When Sc3Ag3VSe8 [R-3m] is calculated with HSE06 (remark: doubtful), the E$_{f}$ is -1.16 eV/atom. We ran LDA on InSiO$_{3}$ [P-31m, no. 162] (-2% strain applied along the [1-100] axis) and found that its calculated energy band gap is 1.82 eV.